Computed values

We ran r²SCAN on an H atom (neighbours In at 1.77 Å (which has 5 O); nearest O at 2.44 and 2.62 Å) at an O vacancy holding one H (charge 0; as H on metal; the missing O was bonded to 1 In, 1 Ga and 2 Zn; nearest metals Ga at 1.8 Å, Zn at 2.1 Å, In at 2.4 Å, Zn at 2.5 Å and Ga at 3.5 Å) in amorphous phase of InGaZnO4 (3 K/ps quench) (remark: a learned potential made the glass; it may ionize in a larger cell; this form is never the stable one in HSE06) and found that its s-orbital spin population in the atom's PAW sphere is 0.018 electrons.